Compound & Space group & Case & Theory & Remark & Result \\
\hline
MnIr2Au & Pmm2 & - & PBEsol & not the ground state & DOS within ~0.2 eV of E_F 0.971 states/eV per atom; mean Fermi velocity ⟨v_F⟩ 2.695 10⁵ m/s; spin polarization ratio near the Fermi energy 1.38 %; maximum atom-resolved spin moment 3.334 μB \\
InAlNAs & Pmm2 & - & r²SCAN & - & DOS within ~0.2 eV of E_F 0.223 states/eV per atom; mean Fermi velocity ⟨v_F⟩ 6.651 10⁵ m/s \\
tantalum nitride & P-62m & biaxially strained by +1.5% in the (0001) plane & rVV10 & - & DOS within ~0.2 eV of E_F 0.094 states/eV per atom \\
Nb2Mo2Se5S & Pm & biaxially strained by +2.4% in the (001) plane & r²SCAN+rVV10 & doubtful: the average over energy may be far from the value at the Fermi level itself, and can even change the other way & DOS within ~0.2 eV of E_F 0.365 states/eV per atom \\